compound; symmetry; theory; result
Tb-Ni-Ga compound TbNiGa; Pnma; r2SCAN; "unscreened plasma energy of free electrons 3.43 eV; least unscreened plasma energy over polarisations 2.85 eV; lowest plasmon 14.28 eV; plasmonic quality −ε1/ε2 at 633 nm 0.07; sunlight absorbed by an opaque piece 41 %; daylight through a 10 nm film 27 %"
Sc-Ni-Cu-Al compound ScNiCuAl; F-43m; r2SCAN; "unscreened plasma energy of free electrons 4.98 eV; lowest plasmon 15.05 eV; plasmonic quality −ε1/ε2 at 633 nm 0.33; sunlight absorbed by an opaque piece 40 %; daylight through a 10 nm film 39 %; mean interband ε2 from 800 to 2500 nm 35"
Zr4In2CO; P-3m1; r2SCAN; "unscreened plasma energy of free electrons 2.88 eV; least unscreened plasma energy over polarisations 2.03 eV; lowest plasmon 14.47 eV; sunlight absorbed by an opaque piece 43 %; daylight through a 10 nm film 23 %; width of hyperbolic range 0.00 eV"
CaLa3S4 (calcium lanthanum sulfide); Pm-3m; r2SCAN+rVV10; "unscreened plasma energy of free electrons 5.06 eV; lowest plasmon 2.12 eV; width of clear window above plasmon 0.00 eV; plasmonic quality −ε1/ε2 at 633 nm 0.72; sunlight absorbed by an opaque piece 43 %; daylight through a 10 nm film 80 %"
AuBiAs (gold bismuth arsenide); P3m1; r2SCAN; "unscreened plasma energy of free electrons 7.63 eV; least unscreened plasma energy over polarisations 6.91 eV; lowest plasmon 11.58 eV; plasmonic quality −ε1/ε2 at 633 nm 1.7; sunlight absorbed by an opaque piece 16 %; daylight through a 10 nm film 14 %"
BaCaSi2 (barium calcium silicide); Pmc21; r2SCAN; "unscreened plasma energy of free electrons 1.76 eV; least unscreened plasma energy over polarisations 1.23 eV; lowest plasmon 11.43 eV; sunlight absorbed by an opaque piece 60 %; daylight through a 10 nm film 37 %; width of hyperbolic range 0.00 eV"
Pd-Pt-Al compound Pd3Pt3Al2; Pmmm; r2SCAN; "unscreened plasma energy of free electrons 4.90 eV; least unscreened plasma energy over polarisations 4.67 eV; sunlight absorbed by an opaque piece 38 %; daylight through a 10 nm film 14 %; width of hyperbolic range 0.00 eV; mean interband ε2 from 800 to 2500 nm 28"
Dy-Pd-Ga compound Dy4PdGa12; Im-3m; r2SCAN; "unscreened plasma energy of free electrons 3.65 eV; lowest plasmon 14.42 eV; plasmonic quality −ε1/ε2 at 633 nm 0.15; sunlight absorbed by an opaque piece 33 %; daylight through a 10 nm film 15 %; mean interband ε2 from 800 to 2500 nm 60"
Sc-Cu-Ag compound Sc2Cu3Ag; P4mm; r2SCAN; "unscreened plasma energy of free electrons 4.22 eV; least unscreened plasma energy over polarisations 3.52 eV; lowest plasmon 11.90 eV; sunlight absorbed by an opaque piece 49 %; daylight through a 10 nm film 26 %; width of hyperbolic range 0.00 eV"
3R-lithium titanium disulfide; -; r2SCAN; "unscreened plasma energy of free electrons 1.78 eV; least unscreened plasma energy over polarisations 0.09 eV; lowest plasmon 1.42 eV; width of clear window above plasmon 0.77 eV; sunlight absorbed by an opaque piece 70 %; daylight through a 10 nm film 77 %"
TiTa3C4; Pm-3m; r2SCAN; "unscreened plasma energy of free electrons 7.29 eV; lowest plasmon 23.75 eV; plasmonic quality −ε1/ε2 at 633 nm 0.42; sunlight absorbed by an opaque piece 38 %; daylight through a 10 nm film 49 %; mean interband ε2 from 800 to 2500 nm 9.2"
Zr6Ni16Si7 G-phase; -; r2SCAN; "unscreened plasma energy of free electrons 1.98 eV; sunlight absorbed by an opaque piece 43 %; daylight through a 10 nm film 21 %; mean interband ε2 from 800 to 2500 nm 41"